gaseous Ir(C2H4), name: (ethylene)iridium / ωB97M-V without VV10//ωB97X-D3(BJ) / dipole moment 0.67 D
reaction Rh(hfac)(CO)2* → Rh(CF3C(O)CC(CF3)O)(CO)2* + H* on Rh(211), hfac: hexafluoroacetylacetonate / r²SCAN+rVV10//rev-vdW-DF2 (remark: the same calculation in rev-vdW-DF2 missed its lab check; the slab's lower magnetic state isn't used) / activation barrier from the adsorbed reactant 1.25 eV / energy of the transition state relative to the gas-phase reactant -3.41 eV
bare Ge(100), with buckled dimers (p(2×2)), etch step SF4(g) → F (on 1 Ge) + SF3 (on 1 Ge) (SF4 breaking its S-F bond), 1.28 nm² cell / r²SCAN+rVV10 / zero-point correction to the adsorption energy before reaction 0 eV / zero-point correction to the reaction energy (from the separated reactants to the product) -0.01 eV
aqueous oxidation of the Ge-Ge bond of Ge(SiH3)2(OH)-GeH3 (a cluster model of SiGe) by peracetic acid, microsolvated by 3 additional waters, 1 mol/L etchant, concerted oxidation / ωB97M-V/C-PCM//B3LYP-D4 (remark: this method missed its lab check; B3LYP-D4 and ωB97M-V disagree, so the saddle may be misplaced; probably too high, as this functional overestimates saddles with a long O-O bond; ωB97M-V's barriers for Ge and SiGe are far above those from measured etch rates) / Gibbs energy barrier at 25 °C (largest rise from the reactants or any minimum reached first) 132.9 kJ/mol / log10 of the Eyring rate per bond in s⁻¹ (25 °C, 1 mol/L of etchant) -10.5
amorphous In-Zn oxide (In:Zn = 1:1), Zn atom (bonded to 4 O; 3.79 Å from the defect) at an O vacancy holding two H (charge 0; as two H on metals; the missing O was bonded to 4 In; nearest metals In at 2.1 Å, In at 2.2 Å, In at 2.2 Å, In at 2.3 Å and Zn at 3.5 Å) / HSE06 on r²SCAN geometries (remark: such values missed their lab check; a learned potential made the glass) / quadrupole coupling C_Q of ⁶⁷Zn 17.4 MHz
SiO2 on the polar faces of GaN, Ga atom (bonded to 4 N at 1.92 to 1.99 Å; 1.3 Å into the GaN from the interface at the N face (000-1) of GaN) in a stack / HSE06 (remark: one small model of the interface) / intrinsic-atomic-orbital (IAO) charge of Ga (ground state) 0.86 e
MnI⁺ + CO + 2e⁻ channel in electron ionization of gas-phase MnI(CO) / CCSD(T)//ωB97X-D3(BJ) (remark: not checked against measurements; spin-contaminated) / thermochemical threshold energy at 0 K 8.02 eV
interstitial oxygen just below the platinum (111) surface, 2.1 oxygen atoms per nm², in the most stable of the sites lying up to 2.15 Å under the surface / rev-vdW-DF2 (remark: this method missed its lab check on pure metals) / absorption energy (O taken from gaseous H2O minus H2, negative if exothermic) 3.71 eV / energy relative to O on the surface 2.64 eV
H interstitial in amorphous In-Ga-Zn-O (In:Ga:Zn = 3:1:1), 168-atom model no. 3, E<sub>F</sub> = E<sub>CBM</sub>, chemical potential from ½H<sub>2</sub> / DD-PBE0 (remark: a learned potential made the glass; not checked against measurements; includes a lasting rearrangement of the glass) / formation energy at the most stable site (charge -1, as a hydroxyl beside two trapped electrons) -0.16 eV
amorphous Ga-Zn oxide (Ga:Zn = 2:1), O atom (neighbours Ga at 1.91 Å (which has 3 O), Ga at 1.92 Å (4 O), Ga at 1.92 Å (4 O), Zn at 2.36 Å (4 O); 3.17 Å from the defect) at an O vacancy (charge +1; the missing O was bonded to 2 Ga and 1 Zn; nearest metals Zn at 1.6 Å, Ga at 1.7 Å, Ga at 2.7 Å, Ga at 3.2 Å and Ga at 3.5 Å) / r2SCAN (remark: not checked against measurements; a learned potential made the glass; this form is never the stable one in HSE06) / isotropic ¹⁷O hyperfine coupling -31.9 MHz / principal ¹⁷O hyperfine value (smallest in size) -20.0 MHz / principal ¹⁷O hyperfine value (middle in size) -20.1 MHz / principal ¹⁷O hyperfine value (largest in size) -55.6 MHz
Cl on the Ru site at the coincidence interface between RuAl(110) and Ta-terminated TaN(0001) in the WC structure, interfacial solute density of one atom per 1.51 nm², 6:10 surface cells in coincidence at 24.7°, TaN side strained by 1.6% and -0.5% / RPBE (remark: the same calculation in r2SCAN missed its lab check; an idealized interface, with no sites tried inside the TaN; the conductor would break within itself first) / Rice-Wang change in the work of separation per solute atom (negative if embrittling) (solute on the TaN fracture surface) -5.02 eV
β-Si<sub>3</sub>N<sub>4</sub>(0001) with 6.0 × 10¹⁴ cm⁻² OH and 6.0 × 10¹⁴ cm⁻² NH, reaction O-[C3H9Si]* + HfCl4 → O-HfCl3* + [C3H9Si]Cl at a full inhibitor layer of (dimethylamino)trimethylsilane (bound by SiMe3(NMe2) + H* → SiC3H9* + C2H7N; 2.0 per nm²), less one molecule per cell,, 1.50 nm² supercell, gas pressure 10 Pa / transition-state theory on r²SCAN+rVV10 (remark: not checked against measurements; the slab has a lower form; with estimated vibrations) / log10 of the prefactor of the reaction from the adsorbed state in s⁻¹ (250 °C) 13.1 / log10 of the rate constant of the reaction from the adsorbed state in s⁻¹ (250 °C) -19.8
α-GeSe (space group Pnma, No. 62), N<sub>Se</sub> center / DD-RSH-CAM (remark: this method missed its lab check) / lowest stable charge -1 e
amorphous InGaZnO_x (In/Ga/Zn molar ratio 2/1/3), O atom (bonded to 2 In, 1 Ga and 1 Zn; to 1 In, 1 Ga and 2 Zn without the defect; 2.72 Å from the defect) at an O vacancy holding one H (charge -1; as H on metal; the missing O was bonded to 2 In and 2 Zn; nearest metals Zn at 1.9 Å, In at 1.9 Å, Zn at 2.3 Å, In at 2.6 Å and Zn at 3.7 Å) / r2SCAN (remark: not checked against measurements; a learned potential made the glass; it may ionize in a larger cell; metals trap two of the electrons, and in HSE06 such forms are almost never as stable as charge +1; without the cell's charged background, about 0.2 eV higher per unit of positive charge; with the core hole its sign may differ) / initial-state O 1s binding-energy shift (relative to its element's mean in the defect-free film) -0.53 eV / initial-state O 1s binding-energy shift (relative to the same atom without the defect) 0.00 eV
amorphous HfSiO4, one N2 molecule, at one cell's bottleneck, in a ring of 2 Hf, 6 Si and 8 O atoms, centred 1.5 Å from the nearest atom of the undisturbed glass, closest contact N to O 2.46 Å / rev-vdW-DF2 on r²SCAN+rVV10 geometries (remark: not checked against measurements; a learned potential made the glass; bonds of the glass change) / barrier to permeation (highest point of the easiest path through the glass, relative to the free gas) 1.16 eV / barrier to diffusion (highest point of the easiest path through the glass, relative to the lowest site) 1.44 eV
α-quartz SiO<sub>2</sub> (space group P3<sub>2</sub>21, No. 154), Ge<sub>Si</sub>-C<sub>O</sub> associate, charge 0, spin 1, about C1 symmetry, nucleus: O with 2 Si at 1.61 Å, 3.22 Å from the atom with the most spin / HSE06 / principal ¹⁷O hyperfine value (smallest in size) -2.34 MHz / principal ¹⁷O hyperfine value (middle in size) -2.38 MHz / principal ¹⁷O hyperfine value (largest in size) -5.20 MHz / core-polarization part of the isotropic ¹⁷O hyperfine coupling 0.52 MHz
oxygen interstitial in a-InGaZnO<sub>4</sub>, site with a peroxide configuration at q = 0, one O bonded to two Ga (1.95, 2.16 Å), the other to Zn (1.99 Å) and Ga (2.03 Å) / HSE06 (relaxed in HSE06) (remark: a learned potential made the glass; not checked against measurements, and a related check on crystals missed; one site in one model; includes a lasting rearrangement of the glass) / transition level below conduction band (0/-1) -0.16 eV / transition level below conduction band (-1/-2) 1.28 eV / transition level above valence band (0/-2) 2.17 eV / transition level above valence band (0/-1) 2.89 eV / transition level above valence band (-1/-2) 1.45 eV
amorphous Si-O-C network in which 9% of the atoms are C and none are H (model stoichiometry Si<sub>42</sub>C<sub>10</sub>O<sub>64</sub>), reaction Si-C + H2O → Si-OH + H-C of one molecule with one Si-C bond, reaction at the bond whose TS lies lowest of those examined / r²SCAN on r²SCAN+rVV10 geometries (remark: barely checked against measurements; the glass is a bond-switching model; probably about 0.2 eV too low, to judge by coupled cluster on molecules) / activation barrier (from the molecule's lowest state beside the bond) 0.77 eV
MFM capacitor of tetragonal (P4mm) BaTiO<sub>3</sub> (001) with its Ru-terminated RuAl(001) top and bottom electrodes shorted, 17-cation-layer film, TiO<sub>2</sub> termination, CsCl-structured RuAl strained to the film lattice, abrupt monodomain model / r²SCAN+rVV10 (remark: not checked against measurements; the electrode is strained by up to 5.9%; carriers spilled into the film in r2SCAN+rVV10, so barriers and fields reflect a pinned band edge, not the interface) / out-of-plane electric field in the film (negative if it opposes the polarization) -2.1 MV/cm
atomic N adsorbed on hydroxylated monoclinic HfO2(-111), with 2.3 terminal OH and 2.3 bridging OH per nm², areal density of adsorbates: 0.76 nm⁻² / r²SCAN+rVV10 (remark: a bond of the surface opens) / net Bader charge on the adsorbate -0.58 e / vacuum level shift on adsorption 0.16 eV / magnitude of the adsorbate's Hirshfeld spin moment 0.54 μB
amorphous Al2O3 with 7.2 OH per nm², tetraisopropoxohafnium adsorbed, 2.22 nm² cell / transition-state theory on HSE06-D3(BJ)//r²SCAN+rVV10 (remark: not checked against measurements; includes a surface proton's move; one patch of a glass that a learned potential made; the slab has a lower form) / Arrhenius activation energy of molecular desorption (250 °C) 2.64 eV / log10 of the rate constant of molecular desorption in s⁻¹ (150 °C) -8.6 / log10 of the rate constant of molecular desorption in s⁻¹ (250 °C) -2.6 / log10 of the rate constant of molecular desorption in s⁻¹ (350 °C) 1.4 / log10 of the rate constant of molecular desorption in s⁻¹ (450 °C) 4.4
S on the Ni site at the (101) twin boundary in MnP-type NiSi, with 0.99 solute atoms per square nanometre / r2SCAN (remark: not checked against measurements; a lower structure may exist) / segregation energy from the same sort of site in bulk NiSi (negative if bound) (most stable site) -1.84 eV
aqueous C4H7NO4, singlet, closed by a hydrogen bond from an acidic OH to another of its oxygens, protonated at amine N and carboxyl O; ligand, in any protonation state: L-aspartate / ωB97M-V/SMD//B3LYP-D4 with 12 explicit outer waters / mean total intrinsic atomic orbital charge on the outer waters -0.05 e
zinc blende AlP, Cu<sub>Al</sub> center, charge state -2 / r²SCAN + T-matrix (remark: not checked against measurements; the defect's scattering is probably a little low; a weak resonance can come from the cell's size) / resonant phonon-scattering frequency 2.9 THz